the gas-phase ion-pair formation e⁻ + MoMeCl3 → MoCl3⁻ + CH3⁺ + e⁻
functional: r²SCAN-D4//ωB97X-D3(BJ)
remark: not checked against measurements
thermodynamic threshold energy at 0 K: 10.14 eV

gas-phase dissociative ionization e⁻ + GeH3(NEtMe) → GeH3 + NEtMe⁺ (rearranged) + 2 e⁻
functional: CCSD(T)//ωB97X-D3(BJ)
remark: not checked against measurements
thermodynamic threshold energy at 0 K: 8.28 eV

gas-phase ion-pair formation e⁻ + AlMe3(AsH3) → AlMe3⁻ + AsH3⁺ + e⁻
functional: CCSD(T)//ωB97X-D3(BJ)
remark: not checked against measurements
thermodynamic threshold energy at 0 K: 10.03 eV

gas-phase dissociative ionization e⁻ + TeH(OEt) → TeH + OEt⁺ (rearranged) + 2 e⁻
functional: CCSD(T)//ωB97X-D3(BJ)
remark: not checked against measurements
thermodynamic threshold energy at 0 K: 8.41 eV

electron-attachment-induced fragmentation of vapor-phase ZrF2(OH)2 into ZrF(OH)2⁻ and neutral F
functional: PBE0-D3(BJ)//ωB97X-D3(BJ)
remark: not checked against measurements
thermodynamic threshold energy at 0 K: 6.14 eV

the gas-phase dissociative ionization e⁻ + Sn(iPr)(NMe2) → Sn(iPr)⁺ + NMe2 + 2 e⁻
functional: ωB97M-V//ωB97X-D3(BJ)
remark: not checked against measurements
thermodynamic threshold energy at 0 K: 9.23 eV

dipolar dissociation (DD) channel e⁻ + Sn(O2CH)2 → [O2CH]⁻ + [Sn(O2CH)]⁺ + e⁻ (gas phase)
functional: r²SCAN-D4//ωB97X-D3(BJ)
remark: not checked against measurements
thermodynamic threshold energy at 0 K: 7.83 eV

gas-phase dissociative ionization e⁻ + SiMe2(tBu) → SiMe2 + tBu⁺ + 2 e⁻
functional: PBE0-D3(BJ)//ωB97X-D3(BJ)
remark: not checked against measurements
thermodynamic threshold energy at 0 K: 9.07 eV

gas-phase dissociative electron attachment e⁻ + ZnEt(NEt2) → Zn(NEt2) + C2H5⁻
functional: ωB97M-V//ωB97X-D3(BJ)
remark: not checked against measurements
thermodynamic threshold energy at 0 K: 3.28 eV

gas-phase dissociative electron attachment e⁻ + Sn(O)Me2 → SnMe2⁻ + O
functional: PBE0-D3(BJ)//ωB97X-D3(BJ)
remark: not checked against measurements
thermodynamic threshold energy at 0 K: 2.76 eV

Br⁺ fragment ion production via e⁻ + SeO2Br → SeO2 + Br⁺ + 2e⁻ in the gas phase
functional: CCSD(T)//ωB97X-D3(BJ)
remark: not checked against measurements
thermodynamic threshold energy at 0 K: 11.69 eV

gas-phase dissociative electron attachment e⁻ + GaMeBr2 → GaBr2 + CH3⁻
functional: PBE0-D3(BJ)//ωB97X-D3(BJ)
remark: not checked against measurements
thermodynamic threshold energy at 0 K: 3.08 eV

dissociative electron ionisation of isolated Ir(CO)(PF3) (products: Ir(PF3), CO⁺, 2 e⁻)
functional: B2GP-PLYP-D3(BJ)//ωB97X-D3(BJ)
remark: not checked against measurements
thermodynamic threshold energy at 0 K: 16.09 eV

O⁻ formation from gaseous TaOI by electron-induced ion-pair dissociation, leaving TaI⁺
functional: ωB97M-V//ωB97X-D3(BJ)
remark: not checked against measurements; a ground state's spin is unsure
thermodynamic threshold energy at 0 K: 13.72 eV

the gas-phase dissociative ionization e⁻ + SnH3(SH) → SnH2(SH)⁺ + H + 2 e⁻
functional: ωB97M-V//ωB97X-D3(BJ)
remark: not checked against measurements
thermodynamic threshold energy at 0 K: 10.37 eV

gas-phase dissociative electron attachment e⁻ + SiBr(OMe) → Si(OMe) + Br⁻
functional: CCSD(T)//ωB97X-D3(BJ)
remark: not checked against measurements
thermodynamic threshold energy at 0 K: 0.64 eV

gas-phase dissociative electron attachment e⁻ + Rh(MeCp)(C4H6) → Rh(C4H6) + MeCp⁻, ligand: butadiene
functional: B2GP-PLYP-D3(BJ)//ωB97X-D3(BJ)
remark: not checked against measurements
thermodynamic threshold energy at 0 K: 3.16 eV

gas-phase dissociative electron attachment e⁻ + InF3(PMe3) → InF3⁻ + PMe3
functional: PBE0-D3(BJ)//ωB97X-D3(BJ)
remark: not checked against measurements
thermodynamic threshold energy at 0 K: -0.79 eV

gas-phase dissociative ionization e⁻ + MoO(OEt) → MoO + OEt⁺ (rearranged) + 2 e⁻
functional: CCSD(T)//ωB97X-D3(BJ)
remark: not checked against measurements; some of this molecule's thresholds have a large triples correction
thermodynamic threshold energy at 0 K: 10.95 eV

gas-phase dissociative electron attachment e⁻ + IrCp(CO)(PF3) → IrCp(CO)⁻ + PF3
functional: PBE0-D3(BJ)//ωB97X-D3(BJ)
remark: not checked against measurements
thermodynamic threshold energy at 0 K: 1.47 eV

O⁺ fragment ion production via e⁻ + BO(OH) → B(OH) + O⁺ + 2e⁻ in the gas phase
functional: CCSD(T)//ωB97X-D3(BJ)
remark: not checked against measurements
thermodynamic threshold energy at 0 K: 21.08 eV

dissociative electron attachment to gas-phase Re(OH) giving OH⁻ and Re
functional: ωB97M-V//ωB97X-D3(BJ)
remark: not checked against measurements; includes a large, rough spin-orbit shift
thermodynamic threshold energy at 0 K: 1.83 eV

gas-phase dissociative electron attachment e⁻ + Ga(O)Me → GaO + CH3⁻
functional: r²SCAN-D4//ωB97X-D3(BJ)
remark: not checked against measurements
thermodynamic threshold energy at 0 K: 2.86 eV

gas-phase dissociative electron attachment e⁻ + SH(OMe) → S(OMe)⁻ + H
functional: CCSD(T)//ωB97X-D3(BJ)
remark: not checked against measurements
thermodynamic threshold energy at 0 K: 1.58 eV

gas-phase ion-pair formation e⁻ + Te(OH)(OMe) → Te(OMe)⁺ + OH⁻ + e⁻
functional: B2GP-PLYP-D3(BJ)//ωB97X-D3(BJ)
remark: not checked against measurements
thermodynamic threshold energy at 0 K: 9.31 eV

dissociative electron ionisation of isolated PH(OH) (products: PH, OH⁺, 2 e⁻)
functional: r²SCAN-D4//ωB97X-D3(BJ)
remark: not checked against measurements
thermodynamic threshold energy at 0 K: 16.71 eV

gas-phase dissociative ionization e⁻ + Co(allyl)(CO)2 → Co(allyl)(CO) + CO⁺ + 2 e⁻
functional: B2GP-PLYP-D3(BJ)//ωB97X-D3(BJ)
remark: not checked against measurements; the double hybrid and the other functionals disagree
thermodynamic threshold energy at 0 K: 16.84 eV

the gas-phase dissociative ionization e⁻ + SnCl3(NMe2) → SnCl2(NMe2)⁺ + Cl + 2 e⁻
functional: ωB97M-V//ωB97X-D3(BJ)
remark: not checked against measurements
thermodynamic threshold energy at 0 K: 11.28 eV

F⁻ formation from gaseous ZnFI by electron-induced ion-pair dissociation, leaving ZnI⁺
functional: r²SCAN-D4//ωB97X-D3(BJ)
remark: not checked against measurements
thermodynamic threshold energy at 0 K: 10.26 eV

the gas-phase dissociative ionization e⁻ + InMe2(NiPr2) → InMe(NiPr2)⁺ + CH3 + 2 e⁻
functional: PBE0-D3(BJ)//ωB97X-D3(BJ)
remark: not checked against measurements
thermodynamic threshold energy at 0 K: 8.11 eV

gas-phase ion-pair formation e⁻ + SiHMeCl2 → SiHMeCl⁺ + Cl⁻ + e⁻
functional: B2GP-PLYP-D3(BJ)//ωB97X-D3(BJ)
remark: not checked against measurements
thermodynamic threshold energy at 0 K: 8.46 eV

gas-phase dissociative electron attachment e⁻ + BMe(NMe2)2 → B(NMe2)2 + CH3⁻
functional: PBE0-D3(BJ)//ωB97X-D3(BJ)
remark: not checked against measurements
thermodynamic threshold energy at 0 K: 4.20 eV